According to transition-state theory on r2SCAN+rVV10 (no better than guessing on published processes), the initial uptake of (1,3-cyclohexadiene)(p-cymene)ruthenium with no inhibitor on model Mo native-oxide surface (amorphous MoO3, 4.1 OH sites/nm²) with respect to amorphous SiO2 (4.1 OH sites/nm²) (p_precursor = 10 Pa) (remark: this method missed its lab check on sticking probabilities; first steps on ideal surfaces, not a film's selectivity; one patch of a glass that a learned potential made; the limits are for a further step that takes 1 s or no time; the slab has a lower form; this approach missed its lab check on selectivity; uptake on SiO2 may be too low; uptake on oxidised Mo is rough) has a lower bound on log₁₀(r_Mo,ox/r_SiO2) for oxidized Mo at 150 °C of 1.3, a lower bound on log₁₀(r_Mo,ox/r_SiO2) for oxidized Mo at 250 °C of -2.4, a lower bound on log₁₀(r_Mo,ox/r_SiO2) for oxidized Mo at 350 °C of -1.9, an upper limit of log10 of the uptake rate on oxidized Mo over that on SiO2 at 150 °C of 7.1, an upper limit of log10 of the uptake rate on oxidized Mo over that on SiO2 at 250 °C of 9.6 and an upper limit of log10 of the uptake rate on oxidized Mo over that on SiO2 at 350 °C of 8.5.